Computed values

Formula  Symmetry  Case  lab value  Functional  Remark  Result
orthorhombic ordered Hf0.75Zr0.25O2  Pmm2  -  -  PBE  doubtful  harmonic mean of the directional hole effective masses 1.206 m0
orthorhombic Cu3TaAs2I2  Cmm2  +1.5% equibiaxial strain in (010)  -  PBE  -  harmonic mean of the directional hole effective masses 0.432 m0
Ba2ZrPbO6  Fm-3m  +1.5% biaxial strain in the (111) plane, other dimensions held  -  r2SCAN+rVV10  doubtful  harmonic mean of the directional hole effective masses 1.329 m0
tetragonal ordered AlP0.75As0.25  I-42m  +1% equibiaxial strain in (001)  -  WC  -  harmonic mean of the directional hole effective masses 0.325 m0
rhombohedral ScAlO3  R3c  +3% equibiaxial strain in (0001)  -  PBE  -  harmonic mean of the directional hole effective masses 0.975 m0; total energy per atom referenced to zero strain 24.15 meV/atom; mean in-plane stress (negative in compression) 12.68 GPa
orthorhombic Na6Cl5Br  Cmmm  -  -  PBE  doubtful  harmonic mean of the directional hole effective masses 1.362 m0
orthorhombic AgCuSe  Cmcm  -  -  mBJ  -  harmonic mean of the directional hole effective masses 0.481 m0
orthorhombic Li2BiNbO6  Amm2  -  -  PBE  -  harmonic mean of the directional hole effective masses 3.233 m0
monoclinic Ta2SbVO10  Pm  -  -  PBEsol  -  harmonic mean of the directional hole effective masses 1.763 m0
rocksalt MgSe  Fm-3m  -  melting point 1560 K (rock salt)  r²SCAN  -  harmonic mean of the directional hole effective masses 0.402 m0; melting temperature 1748 K
monoclinic InAl5N6  Cm  +2.4% equibiaxial strain in (100)  -  vdW-DF-cx  doubtful  harmonic mean of the directional hole effective masses 0.784 m0
rhombohedral CaCo2ZrO6  R32  -  -  PBEsol  doubtful: the gap is so narrow that the bands may be inverted  harmonic mean of the directional hole effective masses 1.936 m0